Simulation summary

Formula; Case; Theory; Remark; Result
amorphous Si3N4 with 4.3 NH2 and 4.3 NH per nm², carrying the product of N-H* + Ru(dmpd)2 → N-Ru(dmpd)* + Hdmpd; H2 adsorbed, 1.16 nm² cell, gas at 10 Pa; transition-state theory on HSE06-D3(BJ)//r2SCAN+rVV10; "not checked against measurements; one patch of a glass that a learned potential made; the precursor's own reaction is doubtful; the slab has a lower form"; log10 of the equilibrium fractional coverage by the intact molecule, ignoring reactions (250 °C) -9.4
Si(100)-(2×1) with one Si–OH and one Si–H per dimer and all Si–OH sites along the same edge of the row; reaction O-H* + Hf(MeCp)2Me(OMe) → O-Hf(MeCp)2Me* + MeOH (Hf(MeCp)2Me(OMe) = methoxo(methyl)bis(methylcyclopentadienyl)hafnium), 1.18 nm² cell; rev-vdW-DF2//r2SCAN+rVV10; r2SCAN+rVV10 missed its lab check on barriers; "activation barrier (from the adsorbed state) 0.48 eV; transition-state energy (relative to the separated reactants) -0.48 eV"
amorphous HfO2 with 6.7 OH per nm²; "reaction O-H* + Hf(OiPr)4 → O-Hf(OiPr)3* + iPrOH (Hf(OiPr)4 = tetraisopropoxohafnium) at a full inhibitor layer of bis(dimethylamino)dimethylsilane (bound by SiMe2(NMe2)2 + H* → SiC4H12N* + C2H7N; 1.7 per nm²), 1.19 nm² cell, gas at 10 Pa"; transition-state theory on rev-vdW-DF2//r2SCAN+rVV10; "not checked against measurements; a surface atom is drawn up, over an unknown barrier; crowded by its periodic images; from a constrained structure, not a true saddle; one patch of a glass that a learned potential made; the top may be a constrained point on the way into the layer; with estimated vibrations"; "log10 of the net rate per site in s⁻¹, ignoring competing reactions (150 °C) -10.8; log10 of the net rate per site in s⁻¹, ignoring competing reactions (250 °C) -9.6; log10 of the net rate per site in s⁻¹, ignoring competing reactions (350 °C) -8.8"
bare W(110); "reaction MoCl5 → MoCl4* + Cl* at a full inhibitor layer of pinacolborane (bound by HBpin → BC6H12O2* + ½ H2; 2.7 per nm²), 1.48 nm² cell, gas at 10 Pa"; transition-state theory on rev-vdW-DF2//r2SCAN+rVV10; "not checked against measurements; each molecule is taken to wait as the bound ion; from a constrained structure, not a true saddle; its electronic state is in doubt; the adsorbed precursor is ionized, so this holds only at about one per cell; the inhibitors move aside, over an unknown barrier; the rate leaves out the wait in a deeper state, so may be far too fast; the top may be a constrained point on the way into the layer; with estimated vibrations"; "log10 of the net rate per site in s⁻¹, ignoring competing reactions (250 °C) -0.5; log10 of the net rate per site in s⁻¹, ignoring competing reactions (400 °C) 1.9; log10 of the net rate per site in s⁻¹, ignoring competing reactions (550 °C) 1.5"
a-Si₂N₂O (NH₂: 1.7 nm⁻², OH: 3.4 nm⁻², NH: 3.4 nm⁻²); reaction N-H* + Ru(PhEt)(Et-chd) → N-Ru(Et-chd)(PhEt·H)* (Ru(PhEt)(Et-chd) = (1-ethyl-1,4-cyclohexadiene)(ethylbenzene)ruthenium), 1.18 nm² cell, gas at 10 Pa; transition-state theory on HSE06-D3(BJ)//r2SCAN+rVV10; "r2SCAN+rVV10 missed its lab check on sticking probabilities; a lower path may exist; crowded by its periodic images; its edge-sharing tetrahedra may be unusually reactive; one patch of a glass that a learned potential made; the product can fall back, so it assumes a further step that takes 1 s; the slab has a lower form; with estimated vibrations"; "log10 of the net rate per site in s⁻¹, ignoring competing reactions (150 °C) -20.9; log10 of the net rate per site in s⁻¹, ignoring competing reactions (250 °C) -20.0; log10 of the net rate per site in s⁻¹, ignoring competing reactions (350 °C) -19.4; log10 of the net rate per site in s⁻¹, ignoring competing reactions (450 °C) -18.9"
amorphous Al₂O₃ with 7.2 OH/nm²; "reaction O-[C3H9Si]* + InMe3 → O-InMe2* + [C3H9Si]Me (InMe3 = trimethylindium) at a full inhibitor layer of (dimethylamino)trimethylsilane (bound by SiMe3(NMe2) + H* → SiC3H9* + C2H7N; 2.7 per nm²), less one molecule per cell,, 1.11 nm² cell"; rev-vdW-DF2//r2SCAN+rVV10; "not checked against measurements; one patch of a glass that a learned potential made; the slab has a lower form"; "transition-state energy (relative to the separated reactants) 2.06 eV; activation barrier (from the adsorbed state) 3.14 eV; reaction energy (from the separated reactants to the adsorbed products) -0.32 eV; reaction energy (from the separated reactants to the separated products) 0.18 eV"
amorphous SiO2 with 4.1 OH per nm²; "bis(ethylcyclopentadienyl)ruthenium adsorbed on a full inhibitor layer of (dimethylamino)dimethyl(3,3,3-trifluoropropyl)silane (bound by SiMe2(C2H4CF3)(NMe2) + H* → SiC5H10F3* + C2H7N; 2.1 per nm²), 1.45 nm² cell"; ωB97M-V//r2SCAN+rVV10; "not checked against measurements; one patch of a glass that a learned potential made; the slab has a lower form"; molecular adsorption energy (negative if bound) -0.94 eV
bare Mo(110) slab; "reaction C2H5* → C2H4 + H* at a full inhibitor layer of iodoethane (bound by EtI → C2H5* + I*; 2.6 per nm²), 1.54 nm² cell"; rev-vdW-DF2//r2SCAN+rVV10; r2SCAN+rVV10 missed its lab check on layers' densities and losses; "activation barrier 0.29 eV; reaction energy (to the adsorbed products) 0.00 eV; reaction energy (to the separated products) 1.07 eV; desorption energy of the gaseous product 1.07 eV"
bare (100) face of TiN; "bis(acetylacetonato)dioxomolybdenum adsorbed on a full inhibitor layer of butanethiol (bound by BuSH → C4H9S* + ½ H2; 5.6 per nm²), less one molecule per cell,, 1.78 nm² cell, gas at 10 Pa"; transition-state theory on rev-vdW-DF2//r2SCAN+rVV10; "not checked against measurements; its electronic state is in doubt; the reference layer relaxed to a lower form; with estimated vibrations"; log10 of the equilibrium fractional coverage by the intact molecule, ignoring reactions (250 °C) -10.2
amorphous WO3 with 4.1 OH per nm² (a model of tungsten's native oxide), carrying the product of Ru(PhEt)(Et-chd) → Ru(PhEt)* + Et-chd; H2 adsorbed, 1.46 nm² cell; transition-state theory on rev-vdW-DF2//r2SCAN+rVV10; "not checked against measurements; its electronic state is in doubt; one patch of a glass that a learned potential made; the precursor's own reaction is doubtful"; "log10 of the rate constant of molecular desorption in s⁻¹ (250 °C) 13.0; log10 of the rate constant of molecular desorption in s⁻¹ (350 °C) 13.0; log10 of the rate constant of molecular desorption in s⁻¹ (450 °C) 13.0"
uncovered TiN(100) compared with amorphous SiO₂ having an OH density of 4.1 nm⁻²; initial uptake of Mo(CO)6 with no inhibitor, precursor at 10 Pa; transition-state theory on r2SCAN+rVV10 (no better than guessing on published processes); "this method missed its lab check on sticking probabilities; first steps on ideal surfaces, not a film's selectivity; one patch of a glass that a learned potential made; the slab has a lower form; this approach missed its lab check on selectivity; uptake on TiN(100) may be too high"; "log10 of the uptake rate on TiN(100) over that on SiO2 (150 °C) 9.9; log10 of the uptake rate on TiN(100) over that on SiO2 (250 °C) 8.8; log10 of the uptake rate on TiN(100) over that on SiO2 (350 °C) 7.8"
bare Cu(111) slab; "reaction Ru(EtCp)2 → C14H17Ru* + H* (by C-H scission; Ru(EtCp)2 = bis(ethylcyclopentadienyl)ruthenium) at a full inhibitor layer of p-toluidine (bound by toluidine → C7H8N* + ½ H2; 4.0 per nm²), less one molecule per cell,, 1.48 nm² cell, gas at 10 Pa"; transition-state theory on rev-vdW-DF2//r2SCAN+rVV10; "not checked against measurements; an unconfirmed saddle; assumes that the H is carried off; the inhibitors move aside, over an unknown barrier; with estimated vibrations"; "log10 of the net rate per site in s⁻¹, ignoring competing reactions (150 °C) -5.0; log10 of the net rate per site in s⁻¹, ignoring competing reactions (250 °C) -4.2; log10 of the net rate per site in s⁻¹, ignoring competing reactions (350 °C) -3.6"